Simulation summary

Task: estimate the r2SCAN result for an H atom (neighbours In at 1.89 Å (which has 4 O), In at 1.91 Å (5 O); nearest O at 2.33 and 2.35 Å) at an O vacancy with one H 3.6 Å away (charge 0; as H on metal; the missing O was bonded to 3 In and 1 Ga; the metals nearest to the vacant site are Zn at 1.7 Å, Ga at 1.8 Å, In at 2.5 Å, Zn at 2.9 Å and Zn at 3.5 Å) in a-InGaZnO (In:Ga:Zn = 3:1:2) (remark: not checked against measurements; a learned potential made the glass; this form is never the stable one in HSE06).
Answer: isotropic ¹H hyperfine coupling 30.7 MHz, principal ¹H hyperfine value (smallest in size) 30.1 MHz, principal ¹H hyperfine value (middle in size) 30.2 MHz and principal ¹H hyperfine value (largest in size) 31.9 MHz

Q: What does r2SCAN give for an H atom (neighbours Zn at 1.75 Å (which has 2 O), Zn at 1.87 Å (3 O); nearest O at 2.94 and 3.02 Å) at an O vacancy holding one H (charge 0; as H on metal; the missing O was bonded to 1 In and 3 Zn; nearest metals Zn at 1.7 Å, Zn at 2.0 Å, Zn at 2.2 Å, In at 2.7 Å and Zn at 3.2 Å) in a-In-Zn-O (cation ratio In:Zn = 1:5) (remark: not checked against measurements; a learned potential made the glass)?
A: The isotropic ¹H hyperfine coupling is 130 MHz, the principal ¹H hyperfine value (smallest in size) is 127 MHz, the principal ¹H hyperfine value (middle in size) is 128 MHz and the principal ¹H hyperfine value (largest in size) is 134 MHz.

Q: What does LAK on r2SCAN geometries give for an H atom (neighbours Ga at 1.61 Å (which has 3 O), Zn at 1.86 Å (3 O); nearest O at 2.65 and 2.72 Å) at an O vacancy holding one H (charge 0; as H on metal; the missing O was bonded to 2 Ga and 1 Zn; nearest metals Ga at 1.7 Å, Zn at 1.9 Å, Ga at 2.3 Å, Zn at 3.0 Å and In at 3.4 Å) in amorphous In-Ga-Zn oxide (In:Ga:Zn = 2:1:2) (remark: not checked against measurements; a learned potential made the glass; it may ionize in a larger cell; this form is never the stable one in HSE06)?
A: The isotropic ¹H hyperfine coupling is 73.8 MHz, the principal ¹H hyperfine value (smallest in size) is 68.3 MHz, the principal ¹H hyperfine value (middle in size) is 69.6 MHz and the principal ¹H hyperfine value (largest in size) is 83.6 MHz.

Task: estimate the HSE06 on r2SCAN geometries result for an H atom (neighbours Ga at 1.65 Å (which has 3 O), In at 1.95 Å (5 O); nearest O at 2.58 and 2.62 Å) at an O vacancy with one H 3.0 Å away (charge 0; as H on metal; the missing O was bonded to 2 In, 1 Ga and 1 Zn; the metals nearest to the vacant site are In at 1.9 Å, In at 2.0 Å, In at 2.6 Å, In at 2.9 Å and In at 3.4 Å) in a-InGaZnO (In:Ga:Zn = 2:3:1) (remark: not checked against measurements; a learned potential made the glass; the structure isn't a minimum in HSE06; this form is never the stable one in HSE06).
Answer: isotropic ¹H hyperfine coupling 11.9 MHz, principal ¹H hyperfine value (smallest in size) 10.1 MHz, principal ¹H hyperfine value (middle in size) 10.6 MHz and principal ¹H hyperfine value (largest in size) 14.9 MHz